crystal & space group & system & theory & remark & result \\
\hline
Mg3RhPd2Ga3 & P-62m & neutral Rh-on-Mg antisite, 27-atom cell, from the pure elements & PET-OMAD-S (machine-learned potential) & doubtful: it relaxed to a cell whose proportions differ from the given one's by over 8% & formation energy 0.31 eV \\
tetragonal Ag$_{3}$InAl$_{2}$Se$_{6}$ & No. 82 & substitutional Cd impurity at the Al site (site 3 of 3), 1 in 4 & r2SCAN+rVV10 & doubtful: it includes the strain energy of another functional's geometry & substitution energy 1.87 eV \\
orthorhombic Li$_{2}$MgI$_{4}$ & No. 65 & neutral vacancy on the I sublattice (5-fold site), 42-atom cell & r2SCAN meta-GGA & - & mean outward shift of the defect site's first shell of neighbours 0.011 Å; largest shift of a host atom 0.355 Å \\
Ta5NbW6 & Immm & (001) surface, 13.6 Å film & DFT (PBEsol) & - & work function 4.83 eV \\